First-principles data

## BiAsS2I2 (space group Pmc21)
PBE+D3(BJ) results
density: 5.875 g/cm³
mean distance to the nearest neighbour: 2.657 Å
lattice constant a: 3.988 Å
lattice constant b: 10.09 Å
lattice constant c: 8.453 Å
mean distance from As to its 3 nearest neighbours: 2.478 Å

## monoclinic Mg₃Zn₂O₅ (100) surface (space group C2/m), slab thickness = 8.7 Å
PBE+D3 results
remark: doubtful: it includes the strain energy of another functional's geometry
surface energy: 2.83 J/m²

## rhombohedral GaBAs₂ (space group R3m), Al on the Ga site (Al_{Ga}), 1 of 7 replaced
DFT-PBE results
substitution energy: -0.22 eV

## monoclinic HfMoZrTiO₈ (space group P2)
DFT (LDA) results
net moment: 0.16 μB per atom

## rhombohedral WSO₆ (space group R3̄)
DFT (LDA) results
mean electron mass: 1.03 electron masses

## γ-TiCu (space group P4/nmm), (100) surface, 9.2 Å film
DFT-PBEsol results
density of states at the Fermi level: 0.773 states/eV per atom

## hexagonal Al₂SeS (space group P6₃mc)
optB88-vdW results
volume: 23.7 Å³ per atom

## hexagonal InGaTe₂ (space group P6₃mc)
HSE06@PBE results
computed band gap: 0.74 eV

## β-tin nitride (0001) surface (space group P6₃/m), slab thickness = 6.9 Å
DFT-PBE results
electron affinity: 4.96 eV

## trigonal Pt₂CuAl₆ (space group P3̄m1)
DFT-PBEsol results
density of states within about 0.4 eV of the Fermi level: 0.333 states/eV per atom

## trigonal HfZr₂CN₂ (space group P3m1), neutral Zr vacancy defect (Vac_{Zr}) (next to 3 C and 3 N), 24-atom host supercell, chemical potentials taken from the elemental phases
rev-vdW-DF2 results
remark: doubtful: it includes the strain energy of another functional's geometry
defect formation energy: 5.30 eV

## phenacite-type germanium nitride (0001) surface, slab thickness = 6.2 Å
HSE06@PBE results
electron affinity: 4.92 eV

## orthorhombic Ti₂TaNbNi₄Al₈ (space group Fmm2)
SevenNet-l3i5 (machine-learned potential) results
energy of formation: -0.41 eV per atom

## tetragonal iron (space group I4/mmm), neutral Fe self-interstitial (Feᵢ), 32-atom supercell at -1% equibiaxial strain parallel to (001), pure elements as reservoirs
EAM (force field) results
defect formation energy: 2.71 eV

## tetragonal MnFeNi (space group I4mm)
DFT-PBEsol results
remark: doubtful
elastic constant C12: 42.65 GPa
elastic constant C13: 155.5 GPa
elastic constant C33: 333.2 GPa
elastic constant C44: 175.1 GPa
largest spin moment on one atom: 1.634 μB
Poisson's ratio (Hill average): 0.256

## FeRu₃, (0001) surface slab, approximately 8 Å thick, with Pd on the outermost Fe sites
DFT-PBE results
remark: doubtful
work function: 5.14 eV

## monoclinic ZnGeO₂ (space group Pm)
DFT (LDA) results
mean electron mass: 0.44 electron masses

## hexagonal Mg₂Sc (space group P6₃/mmc), neutral Sc vacancy defect (Vac_{Sc}), supercell of 24 atoms, under magnesium-rich conditions
DFT-PBEsol results
defect formation energy: 1.80 eV

## Ta (space group Im-3m), (111) surface, 16.3 Å film
PET-MAD-S 1.6 (machine-learned potential) results
surface energy: 2.98 J/m²
measured: Ta (Im-3m): mean surface energy 2.5 J/m² (at the melting point)

## ZrNiGe2 (space group Pmn21), (100) surface, 7.9 Å film
DFT-PBE results
surface energy: 1.22 J/m²

## orthorhombic MgSiP₂O₈ (space group Amm2), neutral P vacancy defect (Vac_{P}) (site 1 of 2), 24-atom simulation cell
DFT-r2SCAN results
mean outward shift of the defect site's first shell of neighbours: -0.051 Å
largest shift of a host atom: 0.645 Å

## Sr2Pd4BiAsP2 (space group Amm2)
SCAN results
density of states within about 0.4 eV of the Fermi level: 0.380 states/eV per atom
energy of mixing from SrPd2AsP and SrPd2BiP in the I4mm structure: -5.152 meV/atom

## monoclinic HfZrTi₄N₆ (100) surface (space group C2/m), slab thickness = 9.2 Å
DFT-PBEsol results
work function: 3.39 eV

## monoclinic BaPbSO₅ (space group Cm)
PW91 results
mean electron mass: 0.80 electron masses